DFT results

SevenNet-0 (machine-learned potential) gives Ge2Sb2Te5 in No. 8 (uniaxial strain ε = +2.4% along [010]) a total energy per atom referenced to zero strain of 5.159 meV per atom and a σ_uniaxial (tensile > 0) of 2.056 GPa.